Calculations on the point defect Fe_Si in β-N₄Si₃ (space group P6₃/m) with DFT-r2SCAN yield an iron Bader net charge at a total defect charge of 0 of 1.60 e, an iron Bader net charge at a total defect charge of -1 of 1.59 e and an iron Bader net charge at a total defect charge of -2 of 1.26 e.

Calculations on one Ru atom on free-standing monolayer 1H-WS2 with two S vacancies, one in each face and as close as they can be with RPBE on r2SCAN+rVV10 geometries (remark: not checked against measurements; the saddle is unconfirmed) yield an energy barrier for passing through the monolayer from the landing site of 3.70 eV.